- CsCdTlF4 in I4mm: PBEsol E_form -2.19 eV per atom
- ScAgTiS4 (scandium silver titanium sulfide) in No. 74: PBEsol mean atomic volume 19.9 Å3/atom
- Cu4Ca4Sb3As in No. 107: SevenNet-l3i5 (machine-learned potential) E_form -0.67 eV per atom
- RbKS (rubidium potassium sulfide) in No. 216: HSE06 theoretical energy band gap 3.09 eV
- InGaV2O8 in C2/m: AM05 conduction-band effective mass 2.61 m₀
- CsMgAgSe2 (cesium magnesium silver selenide) in No. 67: HSE06 density 4.492 g/cm³, average nearest-neighbour interatomic distance 2.757 angstrom, lattice constant a 6.479 angstrom, b-axis length 14.85 angstrom, lattice parameter c 6.501 angstrom, mean Ag–neighbor distance (2 nearest neighbors) 2.487 angstrom
- SrCaBr2 (strontium calcium bromide) in No. 166, [1-100] axis strained by +3%, remaining dimensions unchanged: PET-OMat-S (machine-learned potential) (remark: without LO-TO splitting) top zone-centre optical mode 148 cm^-1
- InAl3P3As in Pmm2: PET-OMAD-S (machine-learned potential) E_form -0.43 eV per atom
- NaIF6 in No. 148: PBEsol+SOC mean atomic volume 18.7 Å3/atom
- In2HgCu2SeS4 in No. 8: r2SCAN density 5.567 g/cm³, average nearest-neighbour interatomic distance 2.371 angstrom, lattice constant a 20.86 angstrom, b-axis length 4.009 angstrom, lattice parameter c 5.657 angstrom, β angle of the conventional unit cell 105.5 degrees
- CsZnI3 (cesium zinc iodide) in No. 36: PBEsol+D3(BJ) (remark: doubtful: it relaxed to a cell whose proportions differ from the given one's by over 8%) E_form -1.33 eV per atom
- TaFeCoSi (tantalum iron cobalt silicide) in No. 216: HSE06 magnetization M 0.50 μ_B/atom
- NaGaSi (sodium gallium silicide) in No. 129: LDA mean atomic volume 19.8 Å3/atom
- Zr-V compound ZrV5 in No. 10: PET-OMat-S (machine-learned potential) mean atomic volume 15.0 Å3/atom
- Zr-Ni-Ag compound Zr2NiAg in No. 225: PET-OMat-S (machine-learned potential) E_form -0.11 eV per atom
- calcium hexafluorosilicate in No. 225: PET-MAD-S 1.6 (machine-learned potential) bulk modulus B 70 GPa
- Cs2LiGaCl6 (cesium lithium gallium chloride) in No. 164: HSEsol theoretical smallest direct gap 4.811 eV
- Ba3SnTe4 (barium tin telluride) in No. 221: HSE06 (remark: doubtful: it includes the strain energy of another functional's geometry) energy relative to the composition-weighted average of SnTe and BaTe in their Fm-3m forms 77.46 meV/atom
- Sn2ZrS3Se3 in No. 156: optB88-vdW E_form -0.80 eV per atom
- spinel cadmium aluminate in No. 227: r²SCAN+rVV10 theoretical energy band gap 3.40 eV
- FrInS2 (francium indium sulfide) in No. 15: r²SCAN+D3(BJ) E_form -1.17 eV per atom
- Au-Zn-Al compound AuZnAl4 in No. 141: PBEsol mean atomic volume 17.5 Å3/atom
- AlIn3P3Sb in No. 160: HSE06 mean atomic volume 26.4 Å3/atom
- YB2C2 in No. 140: OFR2 density of electronic states g(E) within roughly 0.2 eV on either side of the Fermi level 0.168 states/eV per atom
- Ag-In-Sn-Bi compound AgIn2SnBi in No. 156: HSE06 E_form 0.09 eV per atom
- In4As3Sb in No. 38: LDA (remark: doubtful: it includes the strain energy of another functional's geometry) E_form -0.15 eV per atom
- Zn2SbBr in I-42d: PBEsol conduction-band effective mass 0.09 m₀
- VNbWC3 in I4mm, +1% uniaxial strain along [100]: PBEsol (remark: without LO-TO splitting) top zone-centre optical mode 750 cm^-1
- Zn3HgSeTe3 in No. 25, under +2.25% shear between [100] and [010]: r2SCAN (remark: without LO-TO splitting) top zone-centre optical mode 191 cm^-1
- MgAu2SnTe4 (magnesium gold tin telluride) in No. 82: HSE06 mean atomic volume 32.7 Å3/atom
- Pb2MgSnSe4 in P2/m, +2.25% uniaxial strain along [010], other dimensions held: PBEsol minimum optical phonon frequency ω_min at the Γ point (imaginary modes negative) 33.83 cm^-1
- Cd2Hg2ZnTe5 (cadmium mercury zinc telluride) in No. 160: Stillinger-Weber (force field) elastic constant C44 14.63 GPa, VRH Poisson's ratio 0.328, aggregate compressional wave velocity VP 3.174 km s⁻¹, shear sound speed (polycrystalline) 1.606 km s⁻¹, Debye characteristic temperature from elastic data 167.7 K